| Formula | Symmetry | Case | Method | Result |
|---|---|---|---|---|
| ordered CuIn0.5Al0.5O2 (10-10) | P-3m1, no. 164 | film thickness 13.5 Å | PBE | E_surf 0.32 J/m2 |
| WMoSe3Te | Pmn21 | sheet, 1 layer | PBE+D3(BJ) | me* 0.54 m_e |
| Rb2Pb2Sn2O7 | P-3, no. 147 | - | MACE-MPA-0 (machine-learned potential) | V/N 22.9 Å³/atom |
| Ca2SnGe | Amm2 | - | PET-OMat-S (machine-learned potential) | lowest Γ-point phonon frequency excluding acoustic modes (imaginary reported as negative) 58.05 1/cm |